DFT results

formula; space group; method; result
orthorhombic Rb2S3(110) on a tetragonal PbTiO3(100) substrate; -; r²SCAN+rVV10; "interfacial work of separation 0.503 J/m^2; shortest nearest-neighbour distance across the interface 2.54 Å; interfacial dipole shift -1.06 eV"
cubic PbF2(110)/monoclinic ScTaO4(110) interface; -; r²SCAN+rVV10 with HSE06 band edges; "hole barrier from PbF2 into ScTaO4 -0.205 eV; electron barrier from ScTaO4 into PbF2 -0.569 eV"
intermetallic Ca4PtPb3; P4/mmm; r2SCAN; "shear elastic modulus 25 GPa; tensile modulus 64 GPa"
trigonal CaO2H2(0001) on a hexagonal Ca5P3O12F(0001) substrate; -; r²SCAN+rVV10; "interfacial work of separation 0.667 J/m^2; shortest nearest-neighbour distance across the interface 1.65 Å; interfacial dipole shift -1.46 eV"